Computed values

| compound | space group | theory | spin contribution to the Pd magnetic moment [μ_B] |
|---|---|---|---|
| Pd (palladium) | Fm-3m, No. 225 | PBE+D3 | 0.00 |